Simulation summary

r²SCAN+rVV10 run on monoclinic Hf2Sn2PtSe10 in Cm, No. 8, isolated sheet, thickness of 2 layers finished: cleavage energy = 0.32 J/m2
PBEsol run on trigonal Y3ScC2Se2(11-20) in P3m1, No. 156, slab thickness = 5.5 Å finished: valence band maximum below the vacuum level = 3.55 eV
LAK run on monoclinic WMoS3Se in P2/m, No. 10, isolated sheet, 1-layer-thick film finished: orientationally averaged effective hole mass (harmonic average) = 0.487 m₀
PBEsol run on TlSe-type InGaSe2 in I4/mcm, neutral In vacancy, 32-atom cell (remark: doubtful: a reported test of magnetic order or of stability may not show what is said of it) finished: density of states within about 0.4 eV of the Fermi energy = 0.221 states/eV per atom
MS0 run on orthorhombic Hf3CSb in Cmcm, No. 63 finished: density of states within about 0.2 eV of the Fermi energy = 0.400 states/eV per atom
r2SCAN run on La4RuIr in Cmmm, (100) surface, 9.4 Å film finished: vacuum work function = 2.56 eV
r2SCAN run on Pt2Fe2NiSi2 in Cm finished: avg. distance from Ni to its 12 NNs = 2.628 Å, avg. distance from Fe to its 12 NNs = 2.647 Å
PBEsol run on Ag9Cu in Pmmm, (110) surface, 4.6 Å film finished: density of states within about 0.2 eV of the Fermi energy = 0.274 states/eV per atom
PET-OMAD-S (machine-learned potential) run on monoclinic Ag2AlTe3 in Cc, No. 9, neutral point defect V_Te (site 3 of 3), 36-site supercell, all Δμ = 0 relative to the elemental phases finished: defect formation enthalpy ΔHf = 1.09 eV
PBEsol run on cubic CdSe in Fm-3m, No. 225 (remark: doubtful: the average over energy may be far from the value at the Fermi level itself, and can even change the other way) finished: density of states within about 0.4 eV of the Fermi energy = 0.340 states/eV per atom
r²SCAN+D3(BJ) run on HfTiSnS6 in P1 finished: cell volume per atom = 21.7 Å³/atom
MACE-MPA-0 (machine-learned potential) run on delafossite AgInO2 in R-3m, Zr substituting for Ag, 1 in 16 finished: substitution energy E_sub = -2.54 eV
PBEsol run on Ta4WC2N3 in P3m1, Nb substituting for Ta (site 2 of 4), 1 in 16 finished: density of states within about 0.4 eV of the Fermi energy = 0.289 states/eV per atom
HSE06 run on orthorhombic BaZnIn4(110) in Cmcm, No. 63, slab thickness = 9.0 Å (remark: doubtful: it includes the strain energy of another functional's geometry) finished: specific surface energy = 0.53 J/m2
r2SCAN run on monoclinic Sr2GeNAs(010) in P21/m, No. 11, slab thickness = 3.9 Å finished: electron affinity (EA) = 2.79 eV
HSE06 run on orthorhombic Ru6Al5P in Immm, No. 71, neutral point defect Al_Ru (next to 6 Al, 2 P and 6 Ru), cell size N_atoms = 24 finished: density of states within about 0.4 eV of the Fermi energy = 0.189 states/eV per atom
r2SCAN run on tetragonal ZrSnSe4 in I-4, No. 82 finished: a = 6.027 Å, c-axis length = 10.89 Å
r2SCAN run on monoclinic Ta7MoSi4 in C2, No. 5, intermediate pair finished: density of states within about 0.4 eV of the Fermi energy = 0.576 states/eV per atom, E_int of the pair (< 0 for attraction) = -0.058 eV
vdW-DF-cx run on tetragonal FrInO2(110) in I-42d, No. 122, slab thickness = 20.2 Å (remark: doubtful: the cell may not be fully relaxed) finished: electron affinity (EA) = 3.12 eV
LDA run on NiIn3 in P42/mnm, Pb substituting for In (6-fold site), 1 in 24 finished: density of states within about 0.4 eV of the Fermi energy = 0.505 states/eV per atom
HSEsol run on hexagonal V4N2PAs in P-6m2, No. 187 finished: density of states within about 0.2 eV of the Fermi energy = 0.466 states/eV per atom
r2SCAN run on Ti6NO in P-31c, neutral O vacancy, 64-atom cell finished: density of states within about 0.4 eV of the Fermi energy = 0.627 states/eV per atom
LAK run on V4AuC2S in P-6m2 finished: density of states within about 0.4 eV of the Fermi energy = 0.618 states/eV per atom
PBEsol run on cubic SrAuP(110) in P213, No. 198, slab thickness = 9.3 Å finished: electron affinity (EA) = 2.11 eV